Simulation summary

Crystal & Symmetry & System & Theory & Remark & Result \\
\hline
HfPbS2Te2 & - & sheet & DFT-PBEsol & - & density of states N(E) averaged over approximately E$_{F}$ ± 0.4 eV 0.479 states/eV per atom \\
Si$_{4}$C$_{3}$Sn & R3m, #160 & neutral vacant Sn site, 32-atom cell & GFN1-xTB (tight binding) & - & density of states N(E) averaged over approximately E$_{F}$ ± 0.4 eV 0.255 states/eV per atom \\
Nb$_{5}$AlSn$_{2}$ intermetallic & C2/c, #15 & substitutional Zr impurity at the Nb site (15-fold site), 1 in 20 & DFT-PBEsol & doubtful: the cells may differ in a second way, such as a distortion that only some of them made, so their differences needn't come from the stated change & density of states N(E) averaged over approximately E$_{F}$ ± 0.4 eV 0.648 states/eV per atom \\
SrNiRuGe$_{2}$ (strontium nickel ruthenium germanide) & F222, #22 & - & DFT-HSE06 & - & density of states N(E) averaged over approximately E$_{F}$ ± 0.4 eV 0.262 states/eV per atom \\
Ni$_{6}$BSn$_{2}$ & Fm$\bar{3}$m, #225 & neutral vacant Ni site, 36-atom cell & optB86b-vdW & - & density of states N(E) averaged over approximately E$_{F}$ ± 0.4 eV 0.577 states/eV per atom \\
Pt5AgZn4 & P4/mmm & neutral Ag-on-Pt antisite (site 3 of 3), 40-atom cell & DFT-r2SCAN & - & density of states N(E) averaged over approximately E$_{F}$ ± 0.4 eV 0.237 states/eV per atom \\
Sr$_{3}$Zn$_{11}$ intermetallic & C2/m, #12 & neutral interstitial O atom, 28-atom cell & HSE03 & - & density of states N(E) averaged over approximately E$_{F}$ ± 0.4 eV 0.314 states/eV per atom \\
Ba2SrCa & P4/mmm & - & BLYP & - & density of states N(E) averaged over approximately E$_{F}$ ± 0.4 eV 1.303 states/eV per atom \\
Nb$_{8}$SnAu$_{3}$C$_{4}$ (niobium tin gold carbide) & Imm2, #44 & - & DFT-PBEsol & - & density of states N(E) averaged over approximately E$_{F}$ ± 0.4 eV 0.453 states/eV per atom; maximum phonon frequency at Γ (simulation cell) 674.0 cm⁻¹; mixing energy relative to Nb$_{2}$AuC and Nb$_{2}$SnC in the P63/mmc structure -26.41 meV/atom \\
VNiP (vanadium nickel phosphide) & P$\bar{6}$2m, #189 & - & SCAN+rVV10 & - & density of states N(E) averaged over approximately E$_{F}$ ± 0.4 eV 0.832 states/eV per atom \\
BaAu$_{3}$Ge (barium gold germanide) & C2/m, #12 & - & r²SCAN+rVV10 & - & density of states N(E) averaged over approximately E$_{F}$ ± 0.4 eV 0.362 states/eV per atom \\
Ta$_{2}$MoAlN$_{2}$ (tantalum molybdenum aluminum nitride) & P2$_{1}$/m, #11 & substitutional Ti impurity at the Ta site (site 1 of 2), 1 in 8 & r²SCAN+SOC & - & density of states N(E) averaged over approximately E$_{F}$ ± 0.4 eV 0.343 states/eV per atom \\